First-principles data

rhombohedral ScBi2BO6 (R3) / DFT (PBEsol) / orientationally averaged effective hole mass (harmonic average): 1.375 m_e
tetragonal hafnium diselenide (HfSe2) (I-42d) / RPBE (remark: doubtful) / orientationally averaged effective hole mass (harmonic average): 1.987 m_e
monoclinic ordered MoS0.75Te1.25 (Cm), -3.6% strain applied along the [010] axis / r2SCAN+rVV10 / orientationally averaged effective hole mass (harmonic average): 1.103 m_e / strain energy per atom: 15.00 meV/atom / applied uniaxial stress (σ > 0 for tension): -6.087 GPa
rhombohedral ordered Sn0.2Si0.8C (R3m) / WC / orientationally averaged effective hole mass (harmonic average): 0.597 m_e
trigonal W2Mo2Se7Te (P3m1), +1% (0001) biaxial strain / PBE+D3(BJ) / orientationally averaged effective hole mass (harmonic average): 1.132 m_e / strain energy per atom: 2.600 meV/atom / average of the two in-plane principal stresses (tension taken as positive): 2.109 GPa
monoclinic ordered Sn1.5Ge1.5N4 (Pm), -2.25% (001) biaxial strain / DFT (PBEsol) (remark: doubtful) / orientationally averaged effective hole mass (harmonic average): 1.741 m_e
orthorhombic ScInS2Te (Imm2) / DFT (PBE) (remark: doubtful) / orientationally averaged effective hole mass (harmonic average): 3.232 m_e
orthorhombic BaSrZr2O6 (Amm2), +1.2% strain applied along the [001] axis / DFT (PBEsol) (remark: doubtful) / orientationally averaged effective hole mass (harmonic average): 1.367 m_e
rhombohedral ordered Si0.75Ge0.25O2 (R-3), +3% (0001) biaxial strain / DFT (PBEsol) / orientationally averaged effective hole mass (harmonic average): 1.326 m_e / strain energy per atom: 18.77 meV/atom / average of the two in-plane principal stresses (tension taken as positive): 11.86 GPa
tetragonal SnZnO2 (P4mm) / mBJ / orientationally averaged effective hole mass (harmonic average): 1.196 m_e
GaAlO3 (R-3c), on the lattice of InAlO3 / PBE+D3(BJ) / orientationally averaged effective hole mass (harmonic average): 0.622 m_e
InGa3O6 (R3), +1.5% biaxial strain in the (0001) plane / DFT-LDA (remark: doubtful) / orientationally averaged effective hole mass (harmonic average): 1.998 m_e
monoclinic SnGe2SiO8 (C2/m), -0.5% (001) biaxial strain / DFT (r2SCAN) / orientationally averaged effective hole mass (harmonic average): 1.387 m_e / strain energy per atom: 0.758 meV/atom / average of the two in-plane principal stresses (tension taken as positive): -2.184 GPa
trigonal Ba3PbTa2O9 (P-3m1) / DFT (r2SCAN) / orientationally averaged effective hole mass (harmonic average): 0.545 m_e
defect chalcopyrite mercury gallium selenide / PBE+D3(BJ) / orientationally averaged effective hole mass (harmonic average): 0.247 m_e
BaCa2PAs (P4mm) / WC (remark: doubtful) / orientationally averaged effective hole mass (harmonic average): 1.530 m_e
monoclinic B2NP (Cm) / DFT (PBE) / orientationally averaged effective hole mass (harmonic average): 0.405 m_e
hexagonal ordered W0.5Mo0.5Te2 (P-6m2) / DFT-LDA (remark: doubtful) / orientationally averaged effective hole mass (harmonic average): 0.545 m_e
monoclinic ordered SnSe1.25S0.75 (Cm), +2% biaxial strain in (010), no Poisson relaxation / DFT (r2SCAN) (remark: doubtful) / orientationally averaged effective hole mass (harmonic average): 0.722 m_e
monoclinic ordered MoS0.25Se1.75 (Pm), ε = +2.4% along [100], all other strain components zero / PBE+D3(BJ) / orientationally averaged effective hole mass (harmonic average): 0.846 m_e / strain energy per atom: 5.899 meV/atom / applied uniaxial stress (σ > 0 for tension): 4.208 GPa
hexagonal Mg2ZnO3 (P-6m2), -0.5% (0001) biaxial strain / DFT-LDA / orientationally averaged effective hole mass (harmonic average): 1.620 m_e
WMoSe2Te2 (P3m1), +6.75% shear strain between [11-20] and [0001] / PBE+D3(BJ) / orientationally averaged effective hole mass (harmonic average): 1.027 m_e / strain energy per atom: 7.631 meV/atom / shearing stress: 1.455 GPa
tetragonal ordered BaCl0.4Br1.6 (P4/n) / r2SCAN+rVV10 (remark: doubtful) / orientationally averaged effective hole mass (harmonic average): 1.804 m_e
orthorhombic LiAgCl2 (Pmn2_1) / DFT (r2SCAN) (remark: doubtful) / orientationally averaged effective hole mass (harmonic average): 1.992 m_e